| Crystal | Space group | Method | Remark | ΔH_f [eV/atom] |
|---|---|---|---|---|
| V3Mo | Immm | PET-OMAD-S (machine-learned potential) | - | -0.1 |
| KRbO | No. 129 | RPA@r2SCAN | - | -1.1 |
| PtAg3 | Pm-3m | HSE06 | doubtful: it includes the strain energy of another functional's geometry | 0.0 |
| MgCdHf2O6 | No. 38 | r2SCAN | - | -3.0 |
| Y4Rh3Pd | P4/mmm | PBEsol | - | -0.8 |
| InGaAlAs3 | No. 25 | PBEsol | - | -0.3 |
| Pb3ZnSnTe5 | No. 160 | r2SCAN | - | -0.4 |
| Sc4Pd3PtZn2 | No. 8 | MACE-MPA-0 (machine-learned potential) | - | -0.8 |
| ZnSiN2 | I-42d | PET-OMAD-S (machine-learned potential) | - | -0.9 |
| Sc2InAl3N6 | No. 164 | AM05 | doubtful: it includes the strain energy of another functional's geometry | -1.1 |
| Hf2GaZn3 | R-3m | HSE06 | doubtful: it includes the strain energy of another functional's geometry | -0.3 |
| Sc2TeS | P63/mmc | LAK | - | -1.6 |
| Cu2Sc2S3Te | No. 5 | PET-OMat-S (machine-learned potential) | - | -1.1 |
| Mo4Ir3Pt | No. 35 | optB86b-vdW | - | -0.4 |
| phi-AgIn2 | No. 140 | SevenNet-0 (machine-learned potential) | - | 0.0 |
| Li2KInCl6 | No. 148 | MACE-MPA-0 (machine-learned potential) | - | -1.7 |